Q: What does DD-PBE0 on HSE06 geometries give for interstitial Si in 3C-silicon carbide (3C polytype, charge state +1, S = 1/2, approximately Cs symmetry) (remark: this charge is never the stable one; the state is in doubt)?
A: The combined contribution of all carbon atoms to the net spin magnetisation is 0.32 electrons and the combined contribution of all silicon atoms to the net spin magnetisation is 0.68 electrons.